DFT results

monoclinic potassium cadmium vanadium bromide (KCdVBr6) (C2/c, No. 15) | r²SCAN+U+rVV10 | electron effective mass along [100] 5.3 mₑ
monoclinic potassium terbium bismuth telluride (K3Tb2BiTe6) (C2/m, No. 12) | r²SCAN+rVV10 | me* at 8° from the ab-plane normal 0.70 mₑ | effective mass mn* for electrons 8° away from the a axis 1.1 mₑ | me* along b 1.3 mₑ
NiTcO5 (C2/c) | r²SCAN+U | electron effective mass at 4° from the c axis 0.98 mₑ | electron effective mass at 4° from the normal to the bc plane 20 mₑ
orthorhombic AcO(NO3) (Pmmn, No. 59) | r²SCAN | me* along b 4.7 mₑ | electron effective mass along [100] 6.4 mₑ | electron mass parallel to the c-axis 20 mₑ
triclinic C14H16CdN10O8 (P-1, No. 2) | r²SCAN+rVV10 | effective mass mn* for electrons 28° away from the a axis 2.1 mₑ | me* at 23° from [1−1−1] 5.3 mₑ | me* at 23° from [01−1] 19 mₑ
LiMg2RuH7 (P63/mmc) | r²SCAN | in-plane (ab) electron effective mass 0.67 mₑ | electron mass parallel to the c-axis 1.2 mₑ
rhombohedral KRh(SeO4)2 (R-3, No. 148) | r²SCAN | in-plane (ab) electron effective mass 3.2 mₑ | electron mass parallel to the c-axis 12 mₑ
Rb2PtH4 (P42/mnm) | r²SCAN | in-plane (ab) electron effective mass 0.88 mₑ | electron mass parallel to the c-axis 1.2 mₑ
UTiCl6 (C2/m) | r²SCAN+U+rVV10 | [101]-direction electron mass 0.42 mₑ
triclinic CuFeICl3 (P1, No. 1) | r²SCAN+U+rVV10 | me* at 5° from [10−1] 3.8 mₑ | me* at 17° from [101] 47 mₑ
orthorhombic magnesium manganese gallium nitride (Mg2MnGaN4) (Pmn21, No. 31) | r²SCAN | electron effective mass along [100] 0.47 mₑ | me* along b 2.3 mₑ | electron mass parallel to the c-axis 4.4 mₑ
YTiO3F (C2/m) | r²SCAN | me* along b 1.8 mₑ
monoclinic cobalt indium oxide (Co4InO8) (Cm, No. 8) | r²SCAN+U | me* at 10° from the ab-plane normal 0.75 mₑ | me* along b 0.99 mₑ | effective mass mn* for electrons 10° away from the a axis 1.0 mₑ
triclinic potassium cerium copper fluoride (K2CeCuF8) (P-1, No. 2) | r²SCAN | electron effective mass along [100] 6.8 mₑ
monoclinic cesium ruthenium chloride (Cs3RuCl6) (C2/m, No. 12) | r²SCAN+rVV10 | me* along b 11 mₑ | me* at 2° from [10−1] 18 mₑ | me* at 24° from the ab-plane normal 38 mₑ
K2ZnSnF6 (R-3) | r²SCAN | in-plane (ab) electron effective mass 0.79 mₑ | electron mass parallel to the c-axis 1.5 mₑ
LiCaPaS4 (Imma) | r²SCAN+rVV10 | me* along b 3.1 mₑ | electron effective mass along [100] 12 mₑ
rhombohedral bismuth scandium chromium oxide (BiScCr2O6) (R3, No. 146) | r²SCAN+U | in-plane (ab) electron effective mass 2.1 mₑ | electron mass parallel to the c-axis 1.9 mₑ
monoclinic TlSbH2F8 (C2/m, No. 12) | r²SCAN+rVV10 | electron effective mass at 9° from the c axis 0.80 mₑ | me* along b 0.96 mₑ | electron effective mass at 9° from the normal to the bc plane 1.1 mₑ
Cm2Cl3 (C2/m) | r²SCAN+rVV10 | me* along b 5.9 mₑ | electron effective mass at 11° from the c axis 12 mₑ | electron effective mass at 11° from the normal to the bc plane 30 mₑ
K2H4TeO6 (C2/c) | r²SCAN+rVV10 | me* at 6° from the ab-plane normal 0.54 mₑ | effective mass mn* for electrons 6° away from the a axis 0.61 mₑ | me* along b 0.63 mₑ
monoclinic Tm4O4(BO3)Cl (P21/c, No. 14) | r²SCAN | me* along b 2.1 mₑ | me* at 12° from the ab-plane normal 7.9 mₑ | effective mass mn* for electrons 12° away from the a axis 14 mₑ
monoclinic C8H16N2S4 (P21/c, No. 14) | r²SCAN+rVV10 | [101]-direction electron mass 3.2 mₑ | me* along b 5.4 mₑ | effective mass mn* for electrons 23° away from the a axis 7.2 mₑ
triclinic C12H10Eu2O16 (P-1, No. 2) | r²SCAN+rVV10 | electron effective mass at 15° from the normal to the ac plane 18 mₑ